Simulation summary

AgAl5 [P4/mmm] by r2SCAN => D(E) averaged from about 0.2 eV below to about 0.2 eV above EF 0.327 states/eV per atom
W2Si3Ge [Amm2] by LAK => D(E) averaged from about 0.2 eV below to about 0.2 eV above EF 0.072 states/eV per atom
ScFeC2 [Amm2], (001) in-plane biaxial strain of -0.8% by HISS => D(E) averaged from about 0.2 eV below to about 0.2 eV above EF 0.231 states/eV per atom, spin polarization near EF -42.79 %, maximum site-projected spin moment 1.973 Bohr magnetons
Rb2NbBr2I4 [C2/m], [100] axis strained uniaxially by +1% by vdW-DF3-opt1 => D(E) averaged from about 0.2 eV below to about 0.2 eV above EF 1.102 states/eV per atom
AuCuIn2O2Se2 [P-4m2] by r2SCAN => D(E) averaged from about 0.2 eV below to about 0.2 eV above EF 0.192 states/eV per atom
Ti2S3 [R-3], +3% uniaxial strain along [11-20], other dimensions held by HSE06 => D(E) averaged from about 0.2 eV below to about 0.2 eV above EF 0.378 states/eV per atom, strain-induced change in total energy 7.857 meV/atom, uniaxial stress (+ tensile, − compressive) 4.549 GPa
NbMoTe4 [Amm2], -0.8% uniaxial strain along [100] by HSE06 => D(E) averaged from about 0.2 eV below to about 0.2 eV above EF 0.381 states/eV per atom
Hf4Mn [Ibam] by AM05 (remark: doubtful: the smearing may have much effect on the result) => D(E) averaged from about 0.2 eV below to about 0.2 eV above EF 1.239 states/eV per atom, spin polarization near EF -2.58 %, maximum site-projected spin moment 0.268 Bohr magnetons